Q: What does PET-MAD-S 1.6+D3(BJ) (machine-learned potential) give for MgBrI (No. 156) (uniaxial strain ε = -1.6% along [11-20]) (remark: without LO-TO splitting)?
A: The highest optical phonon frequency at Γ is 287 cm^-1.

Task: estimate the optB88-vdW result for TiWMo2Se6Te2 (No. 8).
Answer: calculated bandgap 0.00 eV

Q: What does PBE+D3(BJ) give for InGa5PAs5 (No. 8) ((010) in-plane biaxial strain of +3%)?
A: The mean atomic volume is 24.8 Å³/atom.

Q: What does PBE give for Al3PAs2 (P3m1) (+0.5% biaxial strain in the (11-20) plane)?
A: The calculated direct gap Eg,dir is 1.886 eV.

Q: What does PBEsol give for AlGaN2 (No. 166)?
A: The E_f is -0.74 eV atom⁻¹.

Q: What does PBE0@PBE give for a sheet of As2Se3 (+1.2% uniaxial strain in its plane, at right angles to a shortest lattice vector)?
A: The IP is 5.89 eV.

Q: What does HSE06@PBE give for SnC (tin carbide) (No. 186) (uniaxial strain ε = -0.8% along [1-100])?
A: The calculated direct gap Eg,dir is 1.675 eV.

Q: What does MACE-MPA-0 (machine-learned potential) give for NiCu5 (No. 164)?
A: The mean atomic volume is 11.8 Å³/atom.

Task: estimate the MACE-MPA-0 (machine-learned potential) result for Fe3CoB2 (Fmm2) (+1.6% uniaxial strain along [010]).
Answer: strain energy per atom 2.539 meV atom⁻¹ and uniaxial normal stress (compression negative) 5.620 GPa

Task: estimate the PBE result for NaGe2N3 (No. 36) (uniaxial strain ε = -2.25% along [010]).
Answer: static relative permittivity 9.8

Q: What does PBE+U give for Rb2VO3F (No. 62)?
A: The mean atomic volume is 21.2 Å³/atom.

Q: What does PBE give for NbWC (No. 156) (+1% [11-20] uniaxial strain, lateral dimensions fixed)?
A: The mean density of states in a window of roughly ±0.2 eV centred on EF is 0.359 states/eV per atom and the average Fermi velocity is 6.276 10⁵ m/s.

Q: What does PW91 give for GeTiN2 (No. 166) (remark: doubtful)?
A: The mean density of states in a window of roughly ±0.2 eV centred on EF is 0.136 states/eV per atom.

Task: estimate the PET-MAD-S 1.6 (machine-learned potential) result for Zn6GaBi (No. 166).
Answer: E_f 0.15 eV atom⁻¹

Task: estimate the revTPSS result for a sheet of InGaTe2.
Answer: calculated bandgap 1.52 eV

Q: What does PBEsol give for CaNi2O4 (No. 88) ((001) in-plane biaxial strain of +2.4%)?
A: The mean atomic volume is 11.0 Å³/atom.